DFT results

Compound & Symmetry & System & Theory & Workfunction [eV] \\
\hline
Sc3Hf2Sb3 & P63/mcm & (10-10) surface & r2SCAN & 3.38 \\